- pristine W(110), dicarbonyl(methylcyclopentadienyl)(nitrosyl)molybdenum adsorbed on a full inhibitor layer of aniline (bound by aniline → C6H6N* + ½ H2; 2.0 per nm²), surface cell area 1.48 nm²: transition-state theory on r²SCAN+rVV10 (remark: not checked against measurements; with estimated vibrations) k_B T² d ln k_des/dT for molecular desorption at 250 °C 4.19 eV, log10 of the pre-exponential factor for molecular desorption in s⁻¹ at 250 °C 22.1, log10 of the rate constant for non-dissociative desorption in s⁻¹ at 150 °C -27.8, log10 of the rate constant for non-dissociative desorption in s⁻¹ at 250 °C -18.2, log10 of the rate constant for non-dissociative desorption in s⁻¹ at 350 °C -11.8
- Cu2O(100) with 5.6 bridging OH per nm² (a model of copper's native oxide), WF6 adsorbed, 1.43 nm² cell: transition-state theory on HSE06-D3(BJ)//r²SCAN+rVV10 (remark: not checked against measurements) k_B T² d ln k_des/dT for molecular desorption at 250 °C 0.57 eV, log10 of the rate constant for non-dissociative desorption in s⁻¹ at 150 °C 10.1, log10 of the rate constant for non-dissociative desorption in s⁻¹ at 250 °C 11.5, log10 of the rate constant for non-dissociative desorption in s⁻¹ at 350 °C 12.3, log10 of the rate constant for non-dissociative desorption in s⁻¹ at 450 °C 12.9
- methylated amorphous SiO2 (a model of SiOCH), with 2.8 Si-CH3 and 1.4 OH per nm², carrying the product of O-H* + Ru(EtCp)2 → O-Ru(EtCp)* + EtCpH, H2 adsorbed, surface cell area 1.45 nm²: transition-state theory on r²SCAN+rVV10 (remark: not checked against measurements; one patch of a glass that a learned potential made; the precursor's own reaction is doubtful; the slab may have a lower form) k_B T² d ln k_des/dT for molecular desorption at 250 °C 0.43 eV, log10 of the pre-exponential factor for molecular desorption in s⁻¹ at 250 °C 15.3, log10 of the rate constant for non-dissociative desorption in s⁻¹ at 150 °C 10.1, log10 of the rate constant for non-dissociative desorption in s⁻¹ at 250 °C 11.1, log10 of the rate constant for non-dissociative desorption in s⁻¹ at 350 °C 11.8, log10 of the rate constant for non-dissociative desorption in s⁻¹ at 450 °C 12.2
- amorphous Si3N4 with surface densities of 4.3 NH2 and 4.3 NH per nm², bis(acetylacetonato)dioxomolybdenum adsorbed on a full inhibitor layer of acetic acid (bound by AcOH + NH2* → C2H3O2* + NH3; 4.3 per nm²), less one molecule per cell,, surface cell area 1.16 nm²: transition-state theory on optB88-vdW//r²SCAN+rVV10 (remark: not checked against measurements; crowded by its periodic images; one patch of a glass that a learned potential made; the slab has a lower form; with estimated vibrations) k_B T² d ln k_des/dT for molecular desorption at 250 °C 1.22 eV, log10 of the rate constant for non-dissociative desorption in s⁻¹ at 150 °C 4.0, log10 of the rate constant for non-dissociative desorption in s⁻¹ at 250 °C 6.8, log10 of the rate constant for non-dissociative desorption in s⁻¹ at 350 °C 8.7
- pristine Cu(111), methanethiol adsorbed, surface cell area 0.88 nm²: transition-state theory on optB88-vdW//r²SCAN+rVV10 (remark: not checked against measurements) k_B T² d ln k_des/dT for molecular desorption at 250 °C 0.61 eV, log10 of the rate constant for non-dissociative desorption in s⁻¹ at 150 °C 8.7, log10 of the rate constant for non-dissociative desorption in s⁻¹ at 250 °C 10.1, log10 of the rate constant for non-dissociative desorption in s⁻¹ at 350 °C 11.0, log10 of the rate constant for non-dissociative desorption in s⁻¹ at 450 °C 11.7
- pristine Ru(0001), HfCl4 adsorbed on a full inhibitor layer of benzaldehyde (bound by benzaldehyde → C7H5O* + ½ H2; 2.5 per nm²), less one molecule per cell,, surface cell area 1.57 nm²: transition-state theory on rev-vdW-DF2//r²SCAN+rVV10 (remark: not checked against measurements; with estimated vibrations) k_B T² d ln k_des/dT for molecular desorption at 250 °C 1.22 eV, log10 of the rate constant for non-dissociative desorption in s⁻¹ at 150 °C 3.0, log10 of the rate constant for non-dissociative desorption in s⁻¹ at 250 °C 5.8, log10 of the rate constant for non-dissociative desorption in s⁻¹ at 350 °C 7.7
- clean TiN(100), bis(ethylcyclopentadienyl)ruthenium adsorbed on a full inhibitor layer of N,N-dimethylaniline (bound by PhNMe2 → C8H10N* + ½ H2; 2.2 per nm²), surface cell area 1.78 nm²: transition-state theory on rev-vdW-DF2//r²SCAN+rVV10 (remark: not checked against measurements; its electronic state is in doubt; with estimated vibrations) k_B T² d ln k_des/dT for molecular desorption at 250 °C 0.58 eV, log10 of the rate constant for non-dissociative desorption in s⁻¹ at 150 °C 11.4, log10 of the rate constant for non-dissociative desorption in s⁻¹ at 250 °C 12.7
- non-crystalline Al2O3 with 7.2 surface OH groups per square nanometer, MoO2Cl2 adsorbed on a full inhibitor layer of iodoethane (bound by EtI + H* → C2H5* + HI; 4.5 per nm²), less one molecule per cell,, surface cell area 1.11 nm²: transition-state theory on rev-vdW-DF2//r²SCAN+rVV10 (remark: not checked against measurements; one patch of a glass that a learned potential made; the slab has a lower form; with estimated vibrations) k_B T² d ln k_des/dT for molecular desorption at 400 °C 0.82 eV, log10 of the rate constant for non-dissociative desorption in s⁻¹ at 250 °C 9.9, log10 of the rate constant for non-dissociative desorption in s⁻¹ at 400 °C 11.6, log10 of the rate constant for non-dissociative desorption in s⁻¹ at 550 °C 12.8
- non-crystalline HfO2 with 6.7 surface OH groups per square nanometer, bis(dimethylamino)dimethylsilane adsorbed, surface cell area 1.19 nm²: transition-state theory on ωB97M-V//r²SCAN+rVV10 (remark: not checked against measurements; one patch of a glass that a learned potential made) k_B T² d ln k_des/dT for molecular desorption at 250 °C 1.25 eV, log10 of the rate constant for non-dissociative desorption in s⁻¹ at 150 °C 5.0, log10 of the rate constant for non-dissociative desorption in s⁻¹ at 250 °C 7.8, log10 of the rate constant for non-dissociative desorption in s⁻¹ at 350 °C 9.7, log10 of the rate constant for non-dissociative desorption in s⁻¹ at 450 °C 11.1
- pristine Mo(110), CF3C2H4SH adsorbed, surface cell area 1.12 nm²: transition-state theory on optB88-vdW//r²SCAN+rVV10 (remark: not checked against measurements) k_B T² d ln k_des/dT for molecular desorption at 250 °C 1.61 eV, log10 of the rate constant for non-dissociative desorption in s⁻¹ at 150 °C -0.6, log10 of the rate constant for non-dissociative desorption in s⁻¹ at 250 °C 3.0, log10 of the rate constant for non-dissociative desorption in s⁻¹ at 350 °C 5.5, log10 of the rate constant for non-dissociative desorption in s⁻¹ at 450 °C 7.3
- hydroxylated monoclinic ZrO2(-111), with 4.5 bridging OH per nm², MoCl5 adsorbed on a full inhibitor layer of acetylacetone (enol) (bound by Hacac + OH* → C5H7O2* + H2O; 3.0 per nm²), less one molecule per cell,, 1.33 nm² cell: transition-state theory on r²SCAN+rVV10 (remark: not checked against measurements; the reference layer relaxed to a lower form; with estimated vibrations) k_B T² d ln k_des/dT for molecular desorption at 400 °C 0.63 eV, log10 of the pre-exponential factor for molecular desorption in s⁻¹ at 400 °C 16.5, log10 of the rate constant for non-dissociative desorption in s⁻¹ at 250 °C 10.4, log10 of the rate constant for non-dissociative desorption in s⁻¹ at 400 °C 11.8, log10 of the rate constant for non-dissociative desorption in s⁻¹ at 550 °C 12.7
- wurtzite CoO(0001) with 5.7 bridging OH per nm² (a model of native cobalt oxide), tricarbonyl(2,3-dimethylbutadiene)ruthenium adsorbed, surface cell area 1.40 nm²: transition-state theory on optB88-vdW//r²SCAN+rVV10 (remark: not checked against measurements; this method nearly closes the oxide's gap) k_B T² d ln k_des/dT for molecular desorption at 250 °C 0.65 eV, log10 of the rate constant for non-dissociative desorption in s⁻¹ at 150 °C 10.0, log10 of the rate constant for non-dissociative desorption in s⁻¹ at 250 °C 11.5, log10 of the rate constant for non-dissociative desorption in s⁻¹ at 350 °C 12.5